Formula, Symmetry, Case, Method, Remark, Result
non-crystalline Ga-Zn oxide of metal composition Ga:Zn = 1:2, -, "Zn atom (bonded to 4 O; 2.74 Å from the defect) at interstitial H (charge -1; as H on metal; nearest metals Zn at 1.7 Å, Zn at 1.7 Å, Zn at 2.6 Å, Ga at 2.7 Å and Zn at 2.7 Å)", HSE06 on r²SCAN geometries, such values missed their lab check; a learned potential made the glass; usually not the lowest form at this charge, C_Q(⁶⁷Zn) 19.4 MHz
decomposition of WOF* to WF* + O* over silicon-terminated tetragonal WSi2(112) with preadsorbed fluorine (9.6 atoms/nm²), -, 1.24 nm² surface supercell, harmonic transition-state theory on RPBE//rev-vdW-DF2, "the surface itself rearranges; the layer rearranges into a higher form than its reference, and a lower one may exist; the barrier may be too high, as the path starts above the reactants' lowest state; may include a further rebuilding of the surface", log₁₀ of the forward rate constant kf (s⁻¹) at 200 °C -2.7; log₁₀ of the forward rate constant kf (s⁻¹) at 300 °C 0.1; log₁₀ of the forward rate constant kf (s⁻¹) at 400 °C 2.1
Al(acac)Cl2 adsorbed on Al/Cu-terminated η2-CuAl(001) (axes b < c < a), -, acac: acetylacetonate, rev-vdW-DF2, -, maximum Al-O bond length within the adsorbate 1.89 Å; maximum C-O bond length within the adsorbate 1.48 Å; maximum Al-Cl bond length within the adsorbate 2.61 Å
monoclinic HfO2, P21/c, "pair made of the Li interstitial and a C dopant on an O site (Li_i–C_O), charge 0, spin 1/2, on the O site with 4 Hf at a mean 2.20 Å, about C1 symmetry, nucleus: Hf with 6 O at 2.03 to 2.25 Å and 1 C at 2.31 Å, 2.31 Å from the atom with the most spin", DFT-HSE06, the isotropic part lacks core polarization, hafnium-177 hyperfine interaction tensor eigenvalue closest to zero 108 MHz; hafnium-177 hyperfine interaction tensor eigenvalue with the middle absolute value 110 MHz; ¹⁷⁷Hf principal hyperfine coupling constant (largest in magnitude) 162 MHz
cathodic half-reaction converting [CuF2(H2O)4]⁺ to neutral [CuF2(H2O)4] in aqueous media, -, -, r²SCAN-D4/SMD//B3LYP-D4 with no outer waters and a literature proton hydration energy, the same calculation in ωB97M-V/SMD missed its lab check; the method's mean absolute error on like measurements is 0.26 V, standard redox potential (vs. SHE) 1.93 V
gaseous Ta(OH)I4, -, -, ωB97X-D3(BJ), -, molecular dipole moment 2.56 D
β-Ga2O3, -, "pair made of an O monovacancy and a Li dopant on a Ga site (VO–LiGa), O site with 3 Ga neighbours at a mean 1.91 Å and Ga site with 6 O neighbours at a mean 2.00 Å, magnetic moment 1 μ_B at q = -1 and 0 μ_B at q = -2, metastable configuration at q = -2", DFT-HSE06, "one charge is never the lowest (negative U); the host also self-traps holes; such barriers missed their lab check, and real ones can be far lower", Marcus barrier for valence-band hole capture by the -2 charge state 0.59 eV
InSb (F-43m) with Se on 3.12% of the Sb sites (4.5×10²⁰ cm⁻³), -, "periodic array of neutral dopants, at the undoped r2SCAN+rVV10 lattice, no spin-orbit coupling", DFT-r2SCAN, not checked against measurements, "zone-folding-corrected Fermi velocity ratio vF(doped)/vF(undoped band) 1.03; spectral weight of the unfolded band at the Fermi surface 93 %; Se contribution to the band at the Fermi level 3.4 %; projected weight of the undoped band on the atom to be replaced, at the Fermi surface 1.4 %"
reaction Ru(EtCp)(dmpd)* → Ru(EtCp)* + dmpd* on Ru(0001) precovered with 7.5 NH per nm², -, "1.59 nm² cell, dmpd: 2,4-dimethylpentadienyl", harmonic transition-state theory on rev-vdW-DF2, "this method missed its lab check on clean surfaces' barriers; the layer has a lower arrangement that the search missed; DFT didn't follow the whole path; may be too fast, as any rise to the separated fragments isn't counted", log₁₀ of the forward rate constant kf (s⁻¹) at 200 °C -7.1; log₁₀ of the forward rate constant kf (s⁻¹) at 300 °C -3.7; log₁₀ of the forward rate constant kf (s⁻¹) at 400 °C -1.3; log10 of the unblocked reaction probability per gas-surface encounter at 300 °C (no blocking by the layer) -14.5
wurtzite GaN, -, "pair made of a Mn dopant on a Ga site and a Ge dopant on a Ga site (MnGa–GeGa), charge state 0, total spin 5/2, approximate point group C1", PBEsol on HSE06 geometries, -, net unpaired spin on all gallium atoms combined 0.16 electrons; net unpaired spin on all germanium atoms combined 0.02 electrons; net unpaired spin on all manganese atoms combined 4.35 electrons; net unpaired spin on all nitrogen atoms combined 0.48 electrons
NiSi, Pnma, "MnP type, b < a < c, under hydrostatic tension", DFT-r2SCAN, -, ρv² of the softest acoustic branch in the long-wave limit (mean linear strain ε = 6%) 36.6 GPa
amorphous In-Ga-Zn oxide (In:Ga:Zn = 1:1:2), -, "Zn atom (bonded to 4 O; 3.10 Å from the defect) at an O vacancy holding one H (charge -1; as H on metal; the missing O was bonded to 1 In and 3 Zn; nearest metals Zn at 1.7 Å, In at 1.8 Å, Zn at 2.2 Å, Zn at 2.5 Å and Zn at 3.5 Å)", DFT-r2SCAN, "not checked against measurements; a learned potential made the glass; it may ionize in a larger cell; metals trap two of the electrons, and in HSE06 such forms are almost never as stable as charge +1; without the cell's charged background, about 0.2 eV higher per unit of positive charge; with the core hole its sign may differ", "initial-state Zn 1s binding energy relative to the average for zinc in the defect-free film -0.33 eV; ΔEB(Zn 1s, initial state) with respect to the same site in the defect-free cell -0.13 eV"